Calculated properties

compound, symmetry, theory, cell volume per atom [Å3/atom]
ZrMoN2, P4/mmm, GGA-PBE, 11.2
CoNiSi4, "P4/mmm, No. 123", DFT-LDA, 12.5